Computed values

According to rev-vdW-DF2, the elementary step cyclo[C(CH₂CH₂)CHCHCHCH]* + O* -> cyclo[C(CHCH₂)CHCHCHCH]* + OH* on the Mo(110) surface (remark: not checked against measurements) has a ΔEr (each adsorbed species calculated separately) of 0.23 eV.
At the rev-vdW-DF2//r2SCAN+rVV10 level, the reaction Hf(NMe2)4 → Hf(NMe2)3* + NMe2* (Hf(NMe2)4 = tetrakis(dimethylamido)hafnium) at a full inhibitor layer of butyl(dimethylamino)dimethylsilane (bound by SiMe2(nBu)(NMe2) → SiC8H20N* + ½ H2; 2.0 per nm²) on bare W(110) (1.48 nm² cell) (remark: not checked against measurements; a product has no bond to the surface, and might desorb) shows a ΔE, separated reactants → adsorbed products of 0.98 eV.
According to rev-vdW-DF2, the reaction H2O* → OH* + H* on Ru(0001) (remark: not checked against measurements) has a ΔEr (each adsorbed species calculated separately) of -0.53 eV.
According to optB88-vdW//r2SCAN+rVV10, the reaction [C2H3O2]* + Zr(NMe2)4 → NMe2* + [C2H3O2]Zr(NMe2)3 (Zr(NMe2)4 = tetrakis(dimethylamido)zirconium) at a full inhibitor layer of acetic acid (bound by AcOH + OH* → C2H3O2* + H2O; 3.4 per nm²) on a-SiO₂ slab with 4.1 surface OH per nm² (A = 1.45 nm² per cell) (remark: not checked against measurements; one patch of a glass that a learned potential made; the slab has a lower form) has a ΔE, separated reactants → adsorbed products of -1.80 eV and an overall energy change of reaction from isolated reactants to isolated products of -0.54 eV.
According to rev-vdW-DF2, the reaction Ir(MeCp)(chd)* + O* → Ir(chd)* + cyclo[C(CH3)(O)CHCHCHCH]* on Ir(211) (chd: 1,3-cyclohexadiene) (remark: this method puts whole depositions too far uphill) has a ΔEr (each adsorbed species calculated separately) of -0.49 eV.
According to optB88-vdW//r2SCAN+rVV10, the reaction [C6H12S]H* + RuO4 → [C6H12S]ORuO2(OH)* at a full inhibitor layer of hexanethiol (bound by HexSH → C6H13S* + ½ H2; 6.1 per nm²) on clean (111) facet of Cu (A = 1.48 nm² per cell) (remark: not checked against measurements; other bonds change too) has a ΔE, separated reactants → adsorbed products of -0.93 eV.
At the RPBE//rev-vdW-DF2 level, the reaction CH₃CH* → CH₃C* + H* on Ru/Si-terminated CsCl-type RuSi(110) (remark: not checked against measurements) shows a ΔEr (each adsorbed species calculated separately) of -0.08 eV.
According to r2SCAN on r2SCAN+rVV10 geometries, the reaction Si-H + H2 → Si-H + H2 of one molecule with one Si-H bond in hydrogenated amorphous silicon carbide (SiC:H) with 42% H (modelled as Si40C44H60) (mean over 3 typical bonds) (remark: the same calculation in r2SCAN+rVV10 missed its lab check on reaction energies; the glass is a bond-switching model; an exchange, so it measures only a rearrangement of the glass) has an energy of reaction (referenced to the free gas and pristine glass, with the byproduct desorbed to the gas phase, negative when favorable) of 0.00 eV.